Simulation summary

Crystal; Symmetry; Functional; B0 [GPa]
copper tin phosphide (Cu4SnP10); R3m; DFT (r2SCAN); 66